Computed values

Rh2AgAu3Zn6 [No. 107] was studied in DFT (PBEsol), where its polycrystalline longitudinal sound velocity equals 4.081 km/s, its polycrystalline transverse sound velocity equals 1.846 km/s and its Debye temperature (elastic) equals 253.8 K.
Within PET-MAD-S 1.6 (machine-learned potential), TaNbWRu [F-43m] is found to have a polycrystalline longitudinal sound velocity of 4.745 km/s, a polycrystalline transverse sound velocity of 2.595 km/s and a Debye temperature (elastic) of 339.6 K.
Within DFT (PBEsol), La6AgAu3 [No. 38] is found to have a polycrystalline longitudinal sound velocity of 2.856 km/s, a polycrystalline transverse sound velocity of 1.484 km/s and a Debye temperature (elastic) of 164.9 K.
Within DFT (PBEsol), CoAgCu [No. 12] is found to have a polycrystalline longitudinal sound velocity of 4.702 km/s, a polycrystalline transverse sound velocity of 2.152 km/s and a Debye temperature (elastic) of 307.9 K.
Within AM05, cubic perovskite SrSnO3 is found to have a polycrystalline longitudinal sound velocity of 6.757 km/s, a polycrystalline transverse sound velocity of 4.017 km/s and a Debye temperature (elastic) of 553.5 K.
In6P4SbAs [C222] was studied in DFT-LDA, where its polycrystalline longitudinal sound velocity equals 4.424 km/s, its polycrystalline transverse sound velocity equals 2.377 km/s and its Debye temperature (elastic) equals 264.3 K.
Na6CrFeSi2C2O14 [No. 6] was studied in DFT (PBEsol) (remark: not the ground state), where its polycrystalline longitudinal sound velocity equals 6.090 km/s, its polycrystalline transverse sound velocity equals 3.095 km/s and its Debye temperature (elastic) equals 456.8 K.
Within DFT (PBEsol), Ta2Ti3NbMo10 [No. 38] is found to have a polycrystalline longitudinal sound velocity of 5.701 km/s, a polycrystalline transverse sound velocity of 2.793 km/s and a Debye temperature (elastic) of 373.2 K.
Within DFT (PBEsol), LiAg5I6 [No. 157] is found to have a polycrystalline longitudinal sound velocity of 2.576 km/s, a polycrystalline transverse sound velocity of 1.033 km/s and a Debye temperature (elastic) of 108.4 K.
Within DFT (PBEsol), LaAgInGa [No. 216] is found to have a polycrystalline longitudinal sound velocity of 3.318 km/s, a polycrystalline transverse sound velocity of 1.332 km/s and a Debye temperature (elastic) of 159.4 K.
Within DFT (PBEsol), Y3LuSi4 [No. 8] is found to have a polycrystalline longitudinal sound velocity of 5.861 km/s, a polycrystalline transverse sound velocity of 3.551 km/s and a Debye temperature (elastic) of 425.9 K.
Within DFT (PBEsol), ordered Mg0.6Cd0.2Hg0.2Se0.2Te0.8 [No. 1] is found to have a polycrystalline longitudinal sound velocity of 3.385 km/s, a polycrystalline transverse sound velocity of 1.609 km/s and a Debye temperature (elastic) of 169.3 K.
Li2MgCoN2 [No. 160] was studied in DFT (PBEsol) (remark: not the ground state; doubtful: it relaxed to a cell whose proportions differ from the given one's by over 8%), where its polycrystalline longitudinal sound velocity equals 7.687 km/s, its polycrystalline transverse sound velocity equals 4.638 km/s and its Debye temperature (elastic) equals 725.9 K.
Ca2MnBiO6 [No. 12] was studied in DFT (PBEsol) (remark: not the ground state), where its polycrystalline longitudinal sound velocity equals 5.582 km/s, its polycrystalline transverse sound velocity equals 2.317 km/s and its Debye temperature (elastic) equals 338.2 K.
ordered Si0.75Ge0.25C [No. 38] was studied in GFN1-xTB (tight binding), where its polycrystalline longitudinal sound velocity equals 9.587 km/s, its polycrystalline transverse sound velocity equals 5.441 km/s and its Debye temperature (elastic) equals 784.4 K.
Within DFT (PBEsol), TiNb3Ni4 [No. 107] is found to have a polycrystalline longitudinal sound velocity of 5.966 km/s, a polycrystalline transverse sound velocity of 2.991 km/s and a Debye temperature (elastic) of 416.0 K.
Ti5Co6Zn [No. 71] was studied in DFT (r2SCAN), where its polycrystalline longitudinal sound velocity equals 6.413 km/s, its polycrystalline transverse sound velocity equals 3.661 km/s and its Debye temperature (elastic) equals 515.7 K.
GaSi2GeC3N [Pm] was studied in DFT (r2SCAN), where its polycrystalline longitudinal sound velocity equals 9.578 km/s, its polycrystalline transverse sound velocity equals 5.946 km/s and its Debye temperature (elastic) equals 879.9 K.
Mg2InCuAl3Ge2 [Amm2] was studied in PBEsol+D3(BJ), where its polycrystalline longitudinal sound velocity equals 5.200 km/s, its polycrystalline transverse sound velocity equals 2.825 km/s and its Debye temperature (elastic) equals 364.1 K.
Fe2Ir [No. 12] was studied in DFT (PBEsol) (remark: doubtful: it relaxed to a cell whose proportions differ from the given one's by over 8%), where its polycrystalline longitudinal sound velocity equals 4.933 km/s, its polycrystalline transverse sound velocity equals 2.866 km/s and its Debye temperature (elastic) equals 413.4 K.
Zr2TiMoZn2 [No. 65] was studied in DFT (PBEsol), where its polycrystalline longitudinal sound velocity equals 5.140 km/s, its polycrystalline transverse sound velocity equals 2.576 km/s and its Debye temperature (elastic) equals 334.7 K.
Ga4Al2As3P3 [C2] was studied in PET-OMAD-S (machine-learned potential), where its polycrystalline longitudinal sound velocity equals 5.479 km/s, its polycrystalline transverse sound velocity equals 3.090 km/s and its Debye temperature (elastic) equals 368.3 K.
Hf6ZrTiN2 [Fm-3m] was studied in DFT (PBEsol), where its polycrystalline longitudinal sound velocity equals 4.836 km/s, its polycrystalline transverse sound velocity equals 2.743 km/s and its Debye temperature (elastic) equals 350.0 K.
Al5InN5As [No. 8] was studied in MACE-MPA-0 (machine-learned potential), where its polycrystalline longitudinal sound velocity equals 7.711 km/s, its polycrystalline transverse sound velocity equals 4.133 km/s and its Debye temperature (elastic) equals 584.5 K.
TiNiCuAl [No. 216] was studied in PET-OMat-S (machine-learned potential), where its polycrystalline longitudinal sound velocity equals 6.015 km/s, its polycrystalline transverse sound velocity equals 3.066 km/s and its Debye temperature (elastic) equals 433.4 K.
Li3TeF [No. 221] was studied in PET-MAD-S 1.6 (machine-learned potential), where its polycrystalline longitudinal sound velocity equals 4.732 km/s, its polycrystalline transverse sound velocity equals 2.947 km/s and its Debye temperature (elastic) equals 393.9 K.
K3Na3As2PH3 [No. 146] was studied in DFT (PBEsol), where its polycrystalline longitudinal sound velocity equals 3.668 km/s, its polycrystalline transverse sound velocity equals 2.012 km/s and its Debye temperature (elastic) equals 233.4 K.
Al2GaB3N6 [No. 157] was studied in PET-OMat-S (machine-learned potential), where its polycrystalline longitudinal sound velocity equals 10.23 km/s, its polycrystalline transverse sound velocity equals 5.756 km/s and its Debye temperature (elastic) equals 934.2 K.
BeTe [No. 216] was studied in MACE-MPA-0 (machine-learned potential), where its polycrystalline longitudinal sound velocity equals 4.871 km/s, its polycrystalline transverse sound velocity equals 2.780 km/s and its Debye temperature (elastic) equals 322.6 K.
K4Ba4Hg4BiSb3 [No. 215] was studied in DFT (PBEsol), where its polycrystalline longitudinal sound velocity equals 2.715 km/s, its polycrystalline transverse sound velocity equals 1.570 km/s and its Debye temperature (elastic) equals 159.6 K.
BeZn3Te4 [No. 215] was studied in DFT (PBEsol), where its polycrystalline longitudinal sound velocity equals 3.989 km/s, its polycrystalline transverse sound velocity equals 2.205 km/s and its Debye temperature (elastic) equals 245.7 K.
InNiGe [No. 216] was studied in PET-OMat-S (machine-learned potential), where its polycrystalline longitudinal sound velocity equals 4.141 km/s, its polycrystalline transverse sound velocity equals 1.849 km/s and its Debye temperature (elastic) equals 237.6 K.